{"formula": "Si", "sg": "Fd-3m, No. 227", "case": "N on an interstitial site at the Shockley partial with a 90° angle between Burgers vector and dislocation line, Burgers vector 1/6⟨112⟩, line along ⟨110⟩, glide plane (111), core structure: glide set, with the single-period reconstruction, one defect per 15.4 Å of line", "xc": "r2SCAN", "remark": "this method missed its lab check", "segregation energy to the dislocation with E_F at VBM + 0.08 eV, sign chosen so that positive means attraction [eV]": 2.09, "segregation energy to the dislocation with E_F at VBM + 0.59 eV, sign chosen so that positive means attraction [eV]": 2.39}
{"formula": "low quartz (SiO2)", "case": "interstitial F complexed with interstitial F (F_{i}–F_{i}), charge -1, spin 1/2, about C1 symmetry, nucleus: Si with 4 O at 1.60 to 1.66 Å, 1.66 Å from the atom with the most spin", "xc": "DD-PBE0 on HSE06 geometries", "remark": "this charge is never the stable one; HSE06, which gave the structure, may spread the hole too far; the isotropic part lacks core polarization", "²⁹Si isotropic hyperfine coupling constant [MHz]": 25.0, "anisotropic ²⁹Si hyperfine constant b (A∥ = a + 2b) [MHz]": -1.28}
{"formula": "SiH2I* dissociation to SiHI* + H* at the (111) surface of copper", "xc": "RPBE//rev-vdW-DF2", "remark": "not checked against measurements", "ΔE of reaction with adsorbates at infinite separation [eV]": 0.19}
{"formula": "reaction HBr + In(OH)2(OIn(OH)2(H2O))(H2O) → InBr(OH)2(H2O) + In(OH)3(H2O) in water", "case": "1 M undissociated species in pure water, implicit solvent only", "xc": "LC-ωPBE-D3(BJ)/SMD//B3LYP-D4", "remark": "checked against only a few measurements", "Gibbs free energy of reaction at 25 °C [kJ/mol]": -69.1}
{"formula": "Al3V", "sg": "I4/mmm, No. 139", "case": "Cl substituting for V in an off-center position, D0_22 structure", "xc": "PBEsol", "remark": "not checked against measurements", "formation energy above that of the most favorable Cl site, at the Al-rich extreme where the formation energy of a native defect falls to zero [eV]": 0.00, "formation energy above that of the most favorable Cl site, at the V-rich extreme where the formation energy of a native defect falls to zero [eV]": 0.70, "relative formation energy of Cl (most stable site = 0) at chemical potentials midway between the two limits [eV]": 0.00}
{"formula": "monoclinic HfO2", "case": "vacant Hf site (Va_{Hf}), charge -1, spin 1/2, about C1 symmetry, nucleus: Hf with 7 O at 2.02 to 2.26 Å, 3.1 Å from the atom with the most spin", "xc": "PBEsol on HSE06 geometries", "remark": "the state is in doubt", "N↑ − N↓ in the atom's Voronoi cell [electrons]": 0.003}
{"formula": "an adlayer of CH on Mo(111)", "case": "1.2 nm² cell", "xc": "rev-vdW-DF2", "remark": "the surface itself rearranges; at best metastable in rev-vdW-DF2; lies above a mixture of thinner and denser layers in rev-vdW-DF2", "adlayer formation energy per adsorbate at 9.2/nm², with gaseous CH4 and H2 as reference states [eV]": 0.77}
{"formula": "N-for-O substitution in amorphous Ga-Zn oxide with 1 Ga to every 2 Zn", "case": "at an O site with original bond lengths of 1.83 and 1.85 Å (Ga–O) and 1.99 Å (Zn–O), E_F at the CBM, relative to ½N2 and ½O2", "xc": "DD-PBE0", "remark": "a learned potential made the glass; not checked against measurements, and a related check on crystals missed; a single hole may be bound too weakly; one site in one model", "E^f (q = 0) [eV]": 4.80}
{"formula": "4H-SiC", "sg": "P63mc", "case": "Si on C's site next to interstitial H, 4H polytype, charge 0, spin 1/2, on the hexagonal site of C, about Cs symmetry, nucleus: Si with 3 C at 1.87 Å and 1 Si at 2.15 Å, 2.5 Å from the atom with the most spin, mean of 2 alike", "xc": "r2SCAN on HSE06 geometries", "remark": "this charge is never the stable one", "N↑ − N↓ in the atom's Voronoi cell [electrons]": 0.015}
{"formula": "Mo(110), with half a layer of O in threefold hollows (2×1) versus amorphous SiO2 with 4.1 OH per nm²", "case": "initial uptake of Mo(CO)6 with no inhibitor, P_prec = 10 Pa", "xc": "transition-state theory on optB88-vdW//r2SCAN+rVV10 (no better than guessing on published processes)", "remark": "r2SCAN+rVV10 missed its lab check on sticking probabilities; first steps on ideal surfaces, not a film's selectivity; one patch of a glass that a learned potential made; the limits are for a further step that takes 1 s or no time; the slab has a lower form; this approach missed its lab check on selectivity; uptake on O-covered Mo may be too high", "lower limit of log10 of the uptake rate on O-covered Mo over that on SiO2 (150 °C)": -3.9, "lower limit of log10 of the uptake rate on O-covered Mo over that on SiO2 (250 °C)": -6.1, "lower limit of log10 of the uptake rate on O-covered Mo over that on SiO2 (350 °C)": -7.5, "upper limit of log10 of the uptake rate on O-covered Mo over that on SiO2 (150 °C)": 7.1, "upper limit of log10 of the uptake rate on O-covered Mo over that on SiO2 (250 °C)": 6.5, "upper limit of log10 of the uptake rate on O-covered Mo over that on SiO2 (350 °C)": 5.5}
{"formula": "free pair of neutral aluminum and ruthenium atoms", "case": "zero of energy at infinitely separated atoms, lowest electronic state obtained", "xc": "scalar-relativistic ωB97M-V", "remark": "not checked against measurements", "interaction potential at an internuclear distance of 0.2 Å [eV]": 10433.1, "interaction potential at an internuclear distance of 0.25 Å [eV]": 6393.9, "interaction potential at an internuclear distance of 0.3 Å [eV]": 4181.5, "interaction potential at an internuclear distance of 0.35 Å [eV]": 2896.2, "interaction potential at an internuclear distance of 0.4 Å [eV]": 2083.5, "interaction potential at an internuclear distance of 0.45 Å [eV]": 1502.0}
{"formula": "substitutional N_O defect at the (100) 180° domain wall of Pca2_1 HfO2", "case": "tetragonal order parameter of equal sign on both sides, polar layers in registry, charge q = -1, defect at (0.25, 0.25, 0.25) referred to the nonpolar parent cell, O site (CN 4), 51 Å² of wall per defect", "xc": "r2SCAN+rVV10", "remark": "not checked against measurements; uncorrected for its images' field, which can attract the wall", "absolute energy difference between the two domains [eV]": 0.006}
{"formula": "aluminum interstitial in amorphous Ru70Ta30", "case": "atom relaxed after insertion at the largest voids, unweighted mean over sites", "xc": "r2SCAN", "remark": "this method missed its lab check; a learned potential made the glass; single hops understate the barrier to diffusion", "E_m of the easiest single hop [eV]": 1.32}
{"formula": "Hf/N-terminated HfN(100) with adsorbed Hf(NH)Cl", "xc": "r2SCAN+rVV10//rev-vdW-DF2", "remark": "the same calculation in rev-vdW-DF2 missed its lab check", "E_f (vs. Hf(s), HCl(g), NH3(g), H2(g)) [eV]": -3.72}
{"formula": "gas-phase ion-pair formation e⁻ + SbCl2(SMe) → SbCl2⁺ + SMe⁻ + e⁻", "xc": "PBE0-D3(BJ)//ωB97X-D3(BJ)", "remark": "not checked against measurements", "thermodynamic energy threshold E_thr at 0 K [eV]": 9.15}
{"formula": "the gas-phase dissociative electron attachment e⁻ + ZnMe(SiH3) → Zn(SiH3) + CH3⁻", "xc": "CCSD(T)//ωB97X-D3(BJ)", "remark": "not checked against measurements", "thermodynamic energy threshold E_thr at 0 K [eV]": 3.06}
{"formula": "GaN(0001) after 5.7 HCl per nm² adsorb on a surface having three Ga–OH and one Ga–H2O per four top-layer Ga atoms", "case": "1.05 nm² supercell", "xc": "r2SCAN+rVV10", "remark": "a rebuilt layer, which a real surface needn't reach; the polar slab has an unscreened field; the starting surface has a lower form", "average Bader charge before modification on lifted surface N bonded to 1 added H [e]": -1.66, "mean Bader charge of lifted surface N bonded to 1 H from the added atoms, after modification [e]": -1.17, "average length on the unmodified surface of the back bonds to Ga that stay intact, for surface N later lifted and bonded to 1 added H [Å]": 1.945, "mean interatomic distance r(N–Ga) in the modified structure for intact back bonds of outward-displaced surface N coordinated by 1 added H [Å]": 2.048}
{"formula": "bare rutile SnO2(110)", "case": "ordered monolayer of the phosphonic acid C18H39O3P (R-PO(OH)2 → RPO3H* + H*, R = octadecyl, H* on a surface anion), 2.33 molecules/nm², 1 per cell", "xc": "r2SCAN+rVV10 on rev-vdW-DF2 geometries", "remark": "this kind of calculation missed its lab check; sensitive to the slab's thickness; such changes were mostly too negative; protons moved, so the layer isn't quite the equation's product", "work function shift relative to the uncoated surface, from the vacuum potential step in the absence of band bending [eV]": -1.24}
{"formula": "Li2AgPb", "sg": "F-43m, No. 216", "case": "DFT-r2SCAN optimised crystal structure", "xc": "LAK + Boltzmann transport with a constant mean free path", "remark": "not checked against measurements", "three-axis average of the transverse orbital MR at a field-mean free path product of 100 T nm [%]": 0.75, "three-axis average of the transverse orbital MR at a field-mean free path product of 1000 T nm [%]": 24, "three-axis-averaged longitudinal orbital magnetoresistance at Bλ = 100 T·nm [%]": 0.80, "three-axis-averaged longitudinal orbital magnetoresistance at Bλ = 1000 T·nm [%]": 19}
{"formula": "α-AlF3", "sg": "R-3c, No. 167", "case": "interstitial Co (Co_{i}), under the most favourable growth conditions for the dopant, Δμ_Co = 0 eV relative to the elemental phase", "xc": "r2SCAN with HSE06 band edges", "remark": "a lower state may be missing; an unsure finite-size correction; the guest may have taken a host atom's site; not checked against measurements", "formation energy at the VBM for charge state +3 [eV]": -8.08}
{"formula": "single Co atom on unsupported pristine single-layer graphene at 2% equibiaxial tensile strain", "xc": "rev-vdW-DF2 on r2SCAN+rVV10 geometries", "remark": "not checked against measurements; assumes that the spin changes freely", "permeation barrier across the sheet, referenced to the landing site [eV]": 6.38}
{"formula": "adlayer of RhCp on Rh(211)", "case": "supercell area of 1.78 nm²", "xc": "r2SCAN+rVV10//rev-vdW-DF2", "remark": "not checked against measurements; the slab's lower magnetic state isn't used", "mean energy of formation per adsorbate from Rh(s), CH4(g) and H2(g) at 4.5 per nm² [eV]": 5.31}
{"formula": "amorphous In-Zn oxide (In:Zn = 5:1)", "case": "In atom (bonded to 6 O at 2.04 to 2.40 Å), defect-free, quenched sample 2", "xc": "r2SCAN with semicore states", "remark": "such values missed their lab check, which had only other elements; a learned potential made the glass", "quadrupole coupling constant C_Q of ¹¹⁵In [MHz]": -313}
{"formula": "GeH2(SiH3)–SiH3 + H2O (aqueous Ge–Si cleavage assisted by NH3, SiGe cluster model)", "case": "3 additional explicit water molecules, 1 M etchant, direct pathway without adduct formation", "xc": "ωB97M-V/SMD//B3LYP-D4", "remark": "this method missed its lab check; the change with temperature is unreliable; ωB97M-V's barriers for Ge and SiGe are far above those from measured etch rates", "ΔG‡(80 °C, largest rise from reactants or any earlier minimum) [kJ/mol]": 164.3, "log10 of the per-bond transition state theory rate in s⁻¹ at 80 °C in 1 M etchant": -11.4}